Computed values

| Formula | Symmetry | Case | Method | Result |
|---|---|---|---|---|
| Au3Cd2 | C2/m | - | DFT (PBEsol) | volume 17.9 Å³ per atom |
| lanthanum tantalate (LaTaO₄) | C2/c | (010) face, 5.7 Å film | r2SCAN meta-GGA | surface energy 1.13 J/m² |